Computed values

We ran the study of a defect (r2SCAN, against HSE06's band edges, with one trapped carrier's self-interaction removed) on interstitial Li in Ba2TiO4 (space group P21/c) and found that its E_form (mid-gap Fermi level, growth conditions favoring the defect) is -0.95 eV and its interstitial formation energy at mid-gap (elemental reference) is -1.07 eV.
We ran the study of a defect (r2SCAN, against HSE06's band edges, with one trapped carrier's self-interaction removed) on the point defect Sr_La in weberite-type La3TaO7 and found that its E_form (mid-gap Fermi level, growth conditions favoring the defect) is -0.41 eV.
When the point defect P_i in monoclinic HfO2 (space group P21/c, no. 14) is calculated with the study of a defect (r2SCAN, against HSE06's band edges), the E_form (mid-gap Fermi level, growth conditions favoring the defect) is 3.93 eV and the interstitial formation energy at mid-gap (elemental reference) is 3.93 eV.
When the point defect Zn_i in Ag2GeTe2Se (space group Cmc21, no. 36) is calculated with the study of a defect (r2SCAN+rVV10, against HSE06's band edges), the E_form (mid-gap Fermi level, growth conditions favoring the defect) is 1.66 eV and the interstitial formation energy at mid-gap (elemental reference) is 0.39 eV.
We ran the study of a defect (r2SCAN+rVV10, against HSE06's band edges) on the point defect F_i in MgHg4Se5 (space group I-4m2, no. 119) and found that its E_form (mid-gap Fermi level, growth conditions favoring the defect) is 1.39 eV and its interstitial formation energy at mid-gap (elemental reference) is -2.97 eV.
When interstitial Fe in Al2AsP (space group P-4m2) is calculated with the study of a defect (r2SCAN, against HSE06's band edges), the E_form (mid-gap Fermi level, growth conditions favoring the defect) is 1.87 eV and the interstitial formation energy at mid-gap (elemental reference) is 1.81 eV.
We ran the study of a defect (r2SCAN+rVV10, against HSE06's band edges) on the point defect C_i in CsBiHgSe3 (space group Cmcm, no. 63) and found that its E_form (mid-gap Fermi level, growth conditions favoring the defect) is 3.58 eV and its interstitial formation energy at mid-gap (elemental reference) is 3.58 eV.
We ran the study of a defect (r2SCAN, against HSE06's band edges) on interstitial Fe in BaSi4O9 (space group P321) and found that its E_form (mid-gap Fermi level, growth conditions favoring the defect) is 3.05 eV and its interstitial formation energy at mid-gap (elemental reference) is 3.05 eV.
We ran the study of a defect (r2SCAN, against HSE06's band edges) on the point defect Ni_i in Y2Si2O7 (space group P21/m, no. 11) and found that its E_form (mid-gap Fermi level, growth conditions favoring the defect) is 2.20 eV and its interstitial formation energy at mid-gap (elemental reference) is 2.20 eV.
We ran the study of a defect (r2SCAN+rVV10, against HSE06's band edges) on interstitial Li in Bi3O2S3 (space group I4/mmm) and found that its E_form (mid-gap Fermi level, growth conditions favoring the defect) is 1.41 eV and its interstitial formation energy at mid-gap (elemental reference) is -1.47 eV.
When the point defect Sn_Bi in Al2BiP (space group I-42d, no. 122) is calculated with the study of a defect (r2SCAN+rVV10, against HSE06's band edges), the E_form (mid-gap Fermi level, growth conditions favoring the defect) is 0.53 eV.
When the point defect Ga_i in Bi3ScO6 (space group R-3, no. 148) is calculated with the study of a defect (r2SCAN, against HSE06's band edges), the E_form (mid-gap Fermi level, growth conditions favoring the defect) is 1.95 eV and the interstitial formation energy at mid-gap (elemental reference) is -0.14 eV.
We ran the study of a defect (r2SCAN, against HSE06's band edges) on the point defect Cl_i in bismutocolumbite (BiNbO4) and found that its E_form (mid-gap Fermi level, growth conditions favoring the defect) is 3.31 eV and its interstitial formation energy at mid-gap (elemental reference) is 2.11 eV.
When the point defect Sn_S in Ga2SiS (space group I-42d, no. 122) is calculated with the study of a defect (r2SCAN, against HSE06's band edges), the E_form (mid-gap Fermi level, growth conditions favoring the defect) is 1.50 eV.
When interstitial Ni in Al2Si2O7 (space group C2/c) is calculated with the study of a defect (r2SCAN, against HSE06's band edges), the E_form (mid-gap Fermi level, growth conditions favoring the defect) is 2.63 eV and the interstitial formation energy at mid-gap (elemental reference) is 2.63 eV.
When the point defect Ga_i in Bi3Ga5O12 (space group Ia-3d, no. 230) is calculated with the study of a defect (r2SCAN, against HSE06's band edges), the E_form (mid-gap Fermi level, growth conditions favoring the defect) is 4.17 eV and the interstitial formation energy at mid-gap (elemental reference) is 2.08 eV.
We ran the study of a defect (r2SCAN, against HSE06's band edges) on vanadium incorporated on the Ge sublattice in Ag2GeS3 (space group Cmc21, no. 36) and found that its E_form (mid-gap Fermi level, growth conditions favoring the defect) is 0.31 eV and its formation energy of the defect on its preferred site (Fermi level at midgap, most favourable chemical potentials) is 0.31 eV.
We ran the study of a defect (r2SCAN, against HSE06's band edges) on interstitial Ag in ZrW2O8 (space group P213) and found that its E_form (mid-gap Fermi level, growth conditions favoring the defect) is 0.59 eV and its Ag_i formation energy (EF at midgap, elemental Ag reference) is 0.59 eV.
We ran the study of a defect (r2SCAN+rVV10, against HSE06's band edges) on the point defect Na_Rh in RhSe2Cl7 (space group P21/c, no. 14) and found that its E_form (mid-gap Fermi level, growth conditions favoring the defect) is 1.43 eV.
When the point defect Sb_Se in ZnBe2Se3 (space group Cc, no. 9) is calculated with the study of a defect (r2SCAN, against HSE06's band edges, with one trapped carrier's self-interaction removed), the E_form (mid-gap Fermi level, growth conditions favoring the defect) is 1.23 eV.
We ran the study of a defect (r2SCAN, against HSE06's band edges) on the point defect Zn_i in PtSi64 (space group R-3m, no. 166) and found that its E_form (mid-gap Fermi level, growth conditions favoring the defect) is 2.44 eV and its interstitial formation energy at mid-gap (elemental reference) is 2.03 eV.
We ran the study of a defect (r2SCAN, against HSE06's band edges) on the point defect Ca_Bi in Bi14WO24 (space group P1, no. 1) and found that its E_form (mid-gap Fermi level, growth conditions favoring the defect) is 0.24 eV.
When interstitial Ag in Sr3PdAs2 (space group Pnma) is calculated with the study of a defect (r2SCAN+rVV10, against HSE06's band edges), the E_form (mid-gap Fermi level, growth conditions favoring the defect) is 1.49 eV and the interstitial formation energy at mid-gap (elemental reference) is 1.49 eV.
When the point defect V_O in TlY(BO3)2 (space group R-3, no. 148) is calculated with the study of a defect (r2SCAN, against HSE06's band edges), the E_form (mid-gap Fermi level, growth conditions favoring the defect) is 3.31 eV.